compound; system; theory; Ni rise (t = 10.31 fs) [Å]; Ni rise (t = 22.11 fs) [Å]; Ni rise (t = 35.45 fs) [Å]; Ni rise (t = 47.94 fs) [Å]; Ni rise (t = 65.15 fs) [Å]; Ni rise (t = 86.06 fs) [Å]
bare NiSi(010), in the setting Pnma, whose b is the shortest axis; recoil ejection of Ni from the surface, kick along the outward normal to the Ni atom, which has 3 Ni-Ni and 4 Ni-Si bonds to the surface and lies 0.03 Å below the highest atom, 1.13 nm² cell at 0 K, one trajectory after a recoil of 7.637 eV; r²SCAN molecular dynamics; 0.51; 1.04; 1.58; 2.02; 2.55; 3.07